Calculated properties

We ran PBEsol on thortveitite-type magnesium pyroarsenate (+2% biaxial strain parallel to (001)) and found that its energy relative to the unstrained structure is 3.864 meV atom⁻¹ and its avg. in-plane stress (+ = tension) is 2.489 GPa. We ran PBE on rhombohedral AgFeC2O6 (R-3) (remark: not the ground state) and found that its B_0 is 70 GPa.